Zn-Si co-doped wurtzite AlN with 8.33% Zn and 8.33% Si on the cation sites, Al₄₀Zn₄Si₄N₄₈ SQS (one configuration), (0001) film strained biaxially by +2%, homogeneous +P to -P or reverse switching through the layered hexagonal structure / PBEsol (remark: the same calculation in r2SCAN+rVV10 missed its lab check; real films switch at far lower fields) / E_c (intrinsic, max. path slope, forward) 27.5 MV/cm / intrinsic coercive field from the maximum slope of the switching path, backward 28.0 MV/cm
Pca2_1 HfO₂:Al with 6.25% Al on the cation sublattice and 1.56% compensating plus 1.56% uncompensated V_O on the O sublattice, no applied stress, one quasirandom Hf₃₀Al₂O₆₂ supercell, single-domain homogeneous reversal, Pbcm-mediated, O crossing from one side of the cation planes to the other / r²SCAN (remark: the same calculation in r2SCAN+rVV10 missed its lab check; real films switch at far lower fields) / E_c (intrinsic, max. path slope, forward) 18.7 MV/cm / intrinsic coercive field from the maximum slope of the switching path, backward 16.6 MV/cm
polar orthorhombic (Pca21) HfO2 with Zr on 25% of the cation sites, with the dopants filling adjacent cation planes in turn, normal to the polar phase's c axis, stress-free, Hf24Zr8O64 cell, uniform polarization reversal with oxygen crossing the cation planes, through Pbcm / r²SCAN+rVV10 (remark: this method missed its lab check; real films switch at far lower fields) / E_c (intrinsic, max. path slope, forward) 16.5 MV/cm / intrinsic coercive field from the maximum slope of the switching path, backward 16.5 MV/cm
polar orthorhombic ZrO₂ (space group Pca2_1) with 12.5% of the cations replaced by Lu and 12.5% by Ta, stress-free, single Zr₂₄Lu₄Ta₄O₆₄ special quasirandom structure, collective polarization reversal through the nonpolar tetragonal intermediate / r²SCAN (remark: the same calculation in r2SCAN+rVV10 missed its lab check; real films switch at far lower fields) / E_c (intrinsic, max. path slope, forward) 9.2 MV/cm / intrinsic coercive field from the maximum slope of the switching path, backward 9.8 MV/cm
polar orthorhombic (Pca21) HfO2, (001) film at +1% biaxial strain, uniform polarization reversal through the tetragonal structure / PBEsol (remark: the same calculation in r2SCAN+rVV10 missed its lab check; real films switch at far lower fields) / E_c (intrinsic, max. path slope, forward) 17.2 MV/cm / intrinsic coercive field from the maximum slope of the switching path, backward 17.0 MV/cm
polar orthorhombic (Pca21) ZrO2 with Ge on 6.25% of the cation sites, (111) film at -2% biaxial strain, one quasi-random Zr30Ge2O64 cell, uniform polarization reversal with the polar and spacer layers swapping roles / r²SCAN+rVV10 (remark: this method missed its lab check; the path passes a structure below both polar states; probably an upper bound; real films switch at far lower fields) / E_c (intrinsic, max. path slope, forward) 7.3 MV/cm / intrinsic coercive field from the maximum slope of the switching path, backward 7.9 MV/cm
Pca2_1 Hf₀.₅Zr₀.₅O₂:(La,Ti) with 6.25% La and 3.12% Ti on the cation sublattice and 1.56% charge-compensating V_O on the O sublattice, no applied stress, one quasirandom Zr₁₅Hf₁₄La₂TiO₆₃ supercell, single-domain homogeneous reversal, Pbcm-mediated, O crossing from one side of the cation planes to the other / r²SCAN+rVV10 (remark: this method missed its lab check; real films switch at far lower fields) / E_c (intrinsic, max. path slope, forward) 14.5 MV/cm / intrinsic coercive field from the maximum slope of the switching path, backward 14.8 MV/cm
polar orthorhombic (Pca21) ZrO2 with Fe on 12.5% of the cation sites and compensating vacancies on 3.12% of the O sites, stress-free, one quasi-random Zr28Fe4O62 cell, uniform polarization reversal with the polar and spacer layers swapping roles / LDA (remark: the same calculation in r2SCAN+rVV10 missed its lab check; real films switch at far lower fields) / E_c (intrinsic, max. path slope, forward) 6.7 MV/cm / intrinsic coercive field from the maximum slope of the switching path, backward 4.5 MV/cm
polar orthorhombic ZrO₂ (space group Pca2_1) with 6.25% of the cations replaced by In and 6.25% by Ta, σ = 0, one Zr₂₈In₂Ta₂O₆₄ SQS supercell, coherent polarization reversal with polar/spacer layer exchange / PBEsol (remark: the same calculation in r2SCAN+rVV10 missed its lab check; another path to the same state is lower; real films switch at far lower fields) / E_c (intrinsic, max. path slope, forward) 13.6 MV/cm / intrinsic coercive field from the maximum slope of the switching path, backward 13.4 MV/cm
polar orthorhombic (Pca21) ZrO2 with La on 3.12% of the cation sites, Ga on 3.12% of the cation sites and compensating vacancies on 1.56% of the O sites, stress-free, one quasi-random Zr30LaGaO63 cell, uniform polarization reversal with oxygen crossing the cation planes, through Pbcm / PBEsol (remark: the same calculation in r2SCAN+rVV10 missed its lab check; real films switch at far lower fields) / E_c (intrinsic, max. path slope, forward) 14.0 MV/cm / intrinsic coercive field from the maximum slope of the switching path, backward 13.8 MV/cm
HfO₂:Ce (Pca2₁, Ce on 6.25% of cation sites), (111) film, -1% biaxial strain, Hf₃₀Ce₂O₆₄ SQS cell, homogeneous polarization switching via the tetragonal phase / LDA (remark: the same calculation in r2SCAN+rVV10 missed its lab check; real films switch at far lower fields) / E_c (intrinsic, max. path slope, forward) 15.0 MV/cm / intrinsic coercive field from the maximum slope of the switching path, backward 15.1 MV/cm
wurtzite AlN doped with B (25% of all cation sites), with the dopants filling adjacent c-planes in sequence, stress-free Al₃₆B₁₂N₄₈ supercell, coherent polarization reversal via the layered hexagonal structure / LDA (remark: the same calculation in r2SCAN+rVV10 missed its lab check; real films switch at far lower fields) / E_c (intrinsic, max. path slope, forward) 54.3 MV/cm / intrinsic coercive field from the maximum slope of the switching path, backward 54.2 MV/cm